{"compound": "Sc3Se2S2", "space_group": "C2/m", "system": "biaxial ε∥ = +3%, (001) plane", "method": "r2SCAN", "remark": "without LO-TO splitting", "ω_max(Γ) [cm^-1]": 296}